Calculated properties

* O-site vacancy at the (010)-plane 180° domain wall in Pca2₁ orthorhombic ZrO2, Pbca-type wall (tetragonal X_2⁻ mode changes sign, polar layers in register), net charge +2, defect at fractional position (0.25, 0.75, 0.25) of the nonpolar parent, O site with CN = 3, wall area 54 Å² per defect, wall migration by the shift-across path (O crosses the cation plane): PBEsol on r2SCAN+rVV10 geometries (remark: not checked against measurements; uncorrected for its images' field, which can attract the wall) E_b (wall step through the defect, easier direction) 0.858 eV, domain-wall step barrier through the defect, harder direction 0.960 eV, overall energy barrier for the domain wall to pass the defect, easier direction 1.007 eV, overall migration barrier of the domain wall past the defect in the harder direction 1.008 eV
* substitutional tungsten at the Hf site in the 180° polarization domain wall lying on (010) in Pca2_1 Hf0.5Zr0.5O2, with tetragonal displacements inverted across the wall and no slip of the polar layers, giving local Pbca order, alternating cation planes normal to c, charge state +2, defect occupying (0, 0, 0) in reduced coordinates of the nonpolar parent, 53 Å² of wall per defect, wall motion taking oxygen across the cation plane: r2SCAN on r2SCAN+rVV10 geometries (remark: not checked against measurements; uncorrected for its images' field, which can attract the wall) E_b (wall step through the defect, easier direction) 0.891 eV, domain-wall step barrier through the defect, harder direction 0.941 eV, overall energy barrier for the domain wall to pass the defect, easier direction 1.096 eV, overall migration barrier of the domain wall past the defect in the harder direction 1.096 eV
* Ce in place of Hf at the 180° domain wall on (010) in polar orthorhombic (Pca21) HfO2, with the tetragonal pattern kept and the polar layers in register, charge 0, defect at (0, 0, 0) of the non-polar parent's cell, one defect per 53 Å² of wall, wall moving with oxygen staying in its cation tetrahedron: HSE06 on r2SCAN+rVV10 geometries (remark: not checked against measurements) E_b (wall step through the defect, easier direction) 0.045 eV, domain-wall step barrier through the defect, harder direction 0.277 eV, overall energy barrier for the domain wall to pass the defect, easier direction 0.482 eV, overall migration barrier of the domain wall past the defect in the harder direction 0.494 eV, activation energy for motion of an equal area of pristine domain wall 0.254 eV
* O-site vacancy at the (010)-plane 180° domain wall in Pca2₁ orthorhombic Hf0.5Zr0.5O2, X_2^- mode changes sign across the DW, polar layers unshifted (locally Pbca), [001] layered cation ordering, q = +1, O_4c site at (0.25, 0.25, 0.25) in the nonpolar reference cell, 1 defect/53 Å² of DW, DW motion by O shifts across the cation plane: HSE06 on r2SCAN+rVV10 geometries (remark: not checked against measurements; uncorrected for its images' field, which can attract the wall) E_b (wall step through the defect, easier direction) 1.049 eV, domain-wall step barrier through the defect, harder direction 1.091 eV, overall energy barrier for the domain wall to pass the defect, easier direction 1.111 eV, overall migration barrier of the domain wall past the defect in the harder direction 1.115 eV